[HSE06] Sc3InO6 (space group R-3), Pb substituting for Sc (site 1 of 2), 1 in 12: calculated widest gap in the density of states around E_F = 2.447 eV, calculated electronic gap between occupied and empty levels = 0.995 eV, total spin moment m_s of the cell = 1 μ_B, max. atomic spin moment m_s = 0.300 μ_B